DFT results

Task: estimate the BLYP result for LaOs2Ga2C (P4/mmm).
Answer: D(E) averaged from about 0.2 eV below to about 0.2 eV above E_F 0.520 states/eV per atom

Task: estimate the DFT (r2SCAN) result for NbZrCoSi2 (C2/m).
Answer: D(E) averaged from about 0.2 eV below to about 0.2 eV above E_F 0.461 states/eV per atom

Task: estimate the optB88-vdW result for Nb3Ti2Mo2 (R-3m).
Answer: D(E) averaged from about 0.2 eV below to about 0.2 eV above E_F 1.178 states/eV per atom

Q: What does AM05 give for MoCo7 (P-6m2)?
A: The D(E) averaged from about 0.2 eV below to about 0.2 eV above E_F is 0.917 states/eV per atom, the spin polarisation of the electronic states near the Fermi level is -33.49 % and the largest atomic spin magnetic moment is 1.553 μ_B.

Q: What does DFT (PBEsol) give for WC (tungsten monocarbide) (P4/nmm) (+1.5% biaxial strain in the (100) plane)?
A: The D(E) averaged from about 0.2 eV below to about 0.2 eV above E_F is 0.473 states/eV per atom, the ⟨v_F⟩ is 7.212 10⁵ m/s, the strain-induced change in total energy is 7.987 meV atom⁻¹ and the mean in-plane normal stress in the tension-positive convention is 8.118 GPa.

Task: estimate the AM05 result for B2Al2NP3 (P3m1).
Answer: D(E) averaged from about 0.2 eV below to about 0.2 eV above E_F 0.089 states/eV per atom

Task: estimate the DFT-LDA result for MnFe6 (C2/m) (remark: not the ground state).
Answer: D(E) averaged from about 0.2 eV below to about 0.2 eV above E_F 1.671 states/eV per atom and largest atomic spin magnetic moment 0.000 μ_B

Q: What does DFT-LDA give for La6GePb2 (Amm2)?
A: The D(E) averaged from about 0.2 eV below to about 0.2 eV above E_F is 0.915 states/eV per atom.

Q: What does hybrid DFT (HSE06) give for MnNi3Co (I4mm)?
A: The D(E) averaged from about 0.2 eV below to about 0.2 eV above E_F is 0.238 states/eV per atom, the spin polarisation of the electronic states near the Fermi level is -14.98 % and the largest atomic spin magnetic moment is 3.880 μ_B.

Q: What does DFT (PBEsol) give for Fe3CoAl4 (P4/mmm) (at 8 GPa)?
A: The D(E) averaged from about 0.2 eV below to about 0.2 eV above E_F is 0.864 states/eV per atom, the spin polarisation of the electronic states near the Fermi level is -61.66 %, the largest atomic spin magnetic moment is 0.688 μ_B, the MAE per atom (> 0 for easy axis) is -0.007 meV atom⁻¹, the volumetric magnetocrystalline anisotropy K_mc (positive for easy axis, negative for easy plane) is -0.104 MJ/m³ and the orbital contribution to the magnetic moment of the most magnetic element is 0.035 μ_B.

Task: estimate the DFT (PBEsol) result for BaIrCu2 (R-3m).
Answer: D(E) averaged from about 0.2 eV below to about 0.2 eV above E_F 0.541 states/eV per atom, ⟨v_F⟩ 4.097 10⁵ m/s, G_Hill 27.16 GPa, Hill Young's modulus E_H 73.26 GPa, single-crystal elastic constant C11 197.6 GPa and single-crystal elastic constant C12 92.68 GPa

Q: What does r2SCAN+rVV10 give for Hf2CoCu3Al2 (P3m1) (+0.8% uniaxial strain along [11-20])?
A: The D(E) averaged from about 0.2 eV below to about 0.2 eV above E_F is 0.483 states/eV per atom, the strain-induced change in total energy is 0.656 meV atom⁻¹ and the uniaxial stress (tension positive) is 1.741 GPa.